DFT results

compound	space group	system	theory	remark	result
reaction Mo((CH3)3CN)2(N(CH3)2)2* → Mo(CH3C(CH2)(CH3)N)((CH3)3CN)(N(CH3)2)2* + H* on Mo(110) precovered with 1.1 (CH3)3CN per nm²	-	A = 1.75 nm²	harmonic transition-state theory on RPBE//rev-vdW-DF2	an adsorbed state may be short-lived; may be too fast, as any rise to the separated fragments isn't counted; the reactant is unbound in this method, so this means little	log10 of the forward rate constant in s⁻¹ (200 °C) 4.0; log10 of the forward rate constant in s⁻¹ (300 °C) 5.6; log10 of the forward rate constant in s⁻¹ (400 °C) 6.7
tetragonal Os2Al3	I4/mmm	off-center substitutional O at the Al site, Al 4e site	LAK + defect scattering theory	not checked against measurements; spin-orbit coupling would change it	residual resistivity in the dilute limit (averaged over directions) 82.2 μΩ cm per at.%
amorphous 1:3:2 indium-gallium-zinc oxide	-	O atom (neighbours Zn at 1.99 Å (which has 4 O), Ga at 2.06 Å (5 O), In at 2.22 Å (5 O), In at 2.39 Å (4 O); 3.49 Å from the defect) at an O vacancy holding one H (charge 0; as H on metal; the missing O was bonded to 1 In, 1 Ga and 1 Zn; nearest metals Zn at 1.9 Å, In at 2.2 Å, Ga at 2.9 Å, Zn at 3.3 Å and Zn at 3.7 Å)	LAK on r2SCAN geometries	a learned potential made the glass; this form is never the stable one in HSE06	net s spin on the atom (in its PAW sphere) 0.005 electrons; net p spin on the atom (in its PAW sphere) 0.055 electrons
O(2×2)/Ru(0001) surface with hcp-site O at 1/4 ML coverage	-	surface Ru atom (bonded to 9 Ru, and to Cl of the adsorbate; 1.2 Å below the adsorbate-free surface's top heavy atom; one of 2 alike) beside intact adsorbed InCl3, at a coverage of 0.99/nm²	r2SCAN+rVV10	partly dissociated, with a bond stretched by over 18%; at best metastable, as a reacted form is lower	shortest bond length Ru-Ru 2.58 Å; longest bond length Ru-Ru 2.72 Å; bond length Ru-Cl (to the adsorbate) 2.39 Å
cubic GaAs	-	Ga-site Cu (Cu(Ga)), charge -2, atom: As with 1 Cu at 2.36 Å and 3 Ga at 2.42 Å, 2.4 Å from the defect	PBEsol ΔSCF on r2SCAN geometries	such values missed their lab check; one k-point can split like atoms by about 0.3 eV	core-level As 3d binding-energy shift (relative to the perfect crystal) -0.83 eV
interstitial H in a stack of amorphous HfO2 between TaN(001) electrodes	-	3.2 Å inside the electrode from interface 1, 8.0×10¹³ per cm²	r2SCAN	one site in one model; includes a wider rearrangement of the stack; only its sign was checked against measurements	shift of the electron barrier (positive if the effective work function rises) -0.02 eV
gas-phase reaction Ge2H6 + NH3 → GeH2(GeH3)(NH2) + H2	-	-	CCSD(T)//PBE0-D3(BJ)	not checked against measurements; the barrier from the reactants' complex may be much higher	activation enthalpy at 298 K (one step, from separated reactants) 208.6 kJ/mol
HNEtMe adsorbed on bare TiN(100)	-	coverage 0.86 per nm², intact	r2SCAN+rVV10	-	shortest bond from adsorbate N to surface Ti 2.36 Å; largest change in C-N bond length on adsorption 0.023 Å; largest change in C-H bond length on adsorption -0.014 Å
Si(100)-(2×1) with two F atoms per dimer, one at each end	-	Hf atom (bonded to 4 Cl, and to F of the surface) of intact adsorbed HfCl4, at a coverage of 0.85/nm²	r2SCAN ΔSCF on r2SCAN+rVV10 geometries	not checked against measurements; at best metastable, as a reacted form is lower; less sure for a transition metal in a compound	initial-state part of the Hf 4f7/2 shift (relative to Hf bonded to 4 Cl in gaseous HfCl4) 0.40 eV
orthorhombic TiSi2	Cmcm	O interstitial (O(i))	RPBE	not checked against measurements	formation energy relative to that of O's most stable site (extreme Ti-rich limit, where a native defect costs no energy) 1.25 eV; formation energy relative to that of O's most stable site (extreme Si-rich limit, where a native defect costs no energy) 1.16 eV; formation energy relative to that of O's most stable site (chemical potentials midway between their two extremes) 0.71 eV
gas-phase protolysis Rh(CH2CHCHCH2)Cp + HCOOH → Rh(CH2CHCHCH2)(HCOO) + CpH	-	-	PBE0-D3(BJ)//ωB97X-D3(BJ)	the same calculation in ωB97M-V missed its lab check on activation energies; the saddle lies below the separated products	activation enthalpy at 298 K (from separated reactants, singlet path) 103.6 kJ/mol
aqueous half-reaction [VOF3(OH)(H2O)]⁻ + H⁺ + e⁻ ⇌ [VOF3(H2O)]⁻ + H2O	-	-	PBE0-D3(BJ)/SMD//B3LYP-D4 with 12 explicit outer waters	the method's mean absolute error on like measurements is 0.19 V	standard reduction potential vs SHE 1.30 V
HF/Pt(111), clean surface	-	molecularly adsorbed at 0.94 per nm²	r2SCAN+rVV10	this method missed its lab check	adsorption energy (negative if bound) -0.24 eV
interstitial O in the subsurface of Ni/Si-terminated NiSi(111)	-	axes b < a < c, 1.3 O atoms/nm², most stable site up to 2.15 Å deep	r2SCAN+rVV10 on rescaled rev-vdW-DF2 geometries	the same calculation in rev-vdW-DF2 missed its lab check on pure metals; a host atom moved far off its site; metastable, as a structure with a displaced host atom lies over 1 eV lower	absorption energy (O taken from gaseous H2O minus H2, negative if exothermic) 2.06 eV; energy relative to O on the surface 3.52 eV
(10-10) surface of AlN with one NH2 group bonded to each outermost aluminum and one hydrogen atom to each outermost nitrogen	-	band of the symmetric N-H stretch of weakly hydrogen-bonded NH2 bonded to Al (3 modes per cell) at the reacting site before the step N-H* + Hf(NEtMe)4 → N-Hf(NEtMe)3* + HNEtMe, simulation cell of 0.9 nm²	PBEsol	not checked against measurements; rough, from few k-points	infrared intensity (per cell, summed over both in-plane directions) 610 km/mol
non-crystalline InGaZnO4 formed by cooling at 270 kelvin per picosecond	-	Zn atom (bonded to 4 O at 1.89 to 2.12 Å), sample 1, generated by quenching, no defect introduced	LAK on r2SCAN geometries	such values missed their lab check; a learned potential made the glass	quadrupole coupling C_Q of ⁶⁷Zn 26.0 MHz
the gas-phase reaction TaCl5(CO) → TaCl5 + CO	-	-	PBE0-D3(BJ)	-	Ta-C distance to the leaving ligand in the reactant 2.359 Å; total Wiberg-Mayer bond order to the leaving ligand 0.38; relaxed force constant of the bond that breaks 76 N/m; Bader charge on the leaving ligand in the reactant 0.02 e; electronic dissociation energy to unrelaxed fragments 68 kJ/mol
monoclinic ZrO2	P2_1/c	Cl–vacancy defect pair (Cl(O)–V(Zr)), O site (3 × Zr, 2.05–2.16 Å), q = -3	r2SCAN	-	Bader charge of Zr (mean over 2 atoms 3.2 Å from the defect's centre) 2.65 e; Bader charge of O (one atom 3.2 Å from the defect's centre) -1.27 e; Bader charge of Zr (one atom 3.3 Å from the defect's centre) 2.59 e; Bader charge of O (mean over 2 atoms 3.4 Å from the defect's centre) -1.33 e; Bader charge of O (one atom 3.5 Å from the defect's centre) -1.36 e; Bader charge of O (one atom 3.7 Å from the defect's centre) -1.32 e
cubic In2O3	-	O-site Se (Se(O)), charge q = 0, n_def = 1×10²⁰ cm⁻³	r2SCAN + T-matrix and Boltzmann transport	this method missed its lab check	mean phonon-defect scattering rate from the force-constant change alone (0.5 THz) 0.042 ns⁻¹; mean phonon-defect scattering rate from the force-constant change alone (1 THz) 0.69 ns⁻¹; mean phonon-defect scattering rate from the force-constant change alone (1.5 THz) 4.3 ns⁻¹; mean phonon-defect scattering rate from the force-constant change alone (2 THz) 24 ns⁻¹; mean phonon-defect scattering rate from the force-constant change alone (3 THz) 78 ns⁻¹; mean phonon-defect scattering rate from the force-constant change alone (4 THz) 77 ns⁻¹
HfO2 in space group Pca2₁ (No. 29)	-	in-plane lattice fixed to the polar phase's (111) plane at 0% biaxial strain, most stable orientation of this phase	LDA	not checked against measurements	shortest edge of the pseudocubic cell 4.977 Å; middle edge of the pseudocubic cell 4.997 Å; longest edge of the pseudocubic cell 5.183 Å
silanol-terminated SiO2 (α-cristobalite, (101) face) with 4.9 single ≡Si–OH sites per nm²	-	C atom (in C2H6Ga; bonded to 3 H and Ga; one of 2 alike) of the adsorbed product of the step O-H* + GaMe3 → O-GaMe2* + CH4, at a coverage of 0.61/nm²	r2SCAN+rVV10	the product may have lower forms	bond length C-H 1.09 Å; bond length C-Ga 1.94 Å; height above the adsorbate-free surface's top heavy atom 1.7 Å
gaseous SiHF3	-	-	PBE0-D3(BJ)	-	Si-F distance 1.57 Å; Si-H distance 1.46 Å
the gas-phase dissociation GaMe2(OSiH3)⁺ → GaMe(OSiH3)⁺ + CH3	-	-	ωB97M-V//ωB97X-D3(BJ)	not checked against measurements	dissociation energy at 0 K 0.66 eV
α-Al2O3	R-3c	Si on O's site, charge +4, Si relaxed off the site, like an interstitial beside a vacancy, no free-carrier scattering, 1e20 defects/cm³	HSE06 (partly with r2SCAN force constants) + T-matrix and Boltzmann transport	the same calculation in r2SCAN missed its lab check on dopants that give free carriers; the defect's scattering is probably a little low	mean phonon-defect scattering rate (2 THz) 4.0 ns⁻¹; mean phonon-defect scattering rate (3 THz) 29 ns⁻¹; mean phonon-defect scattering rate (4 THz) 240 ns⁻¹; mean phonon-defect scattering rate (6 THz) 340 ns⁻¹; mean phonon-defect scattering rate (8 THz) 290 ns⁻¹; mean phonon-defect scattering rate (12 THz) 290 ns⁻¹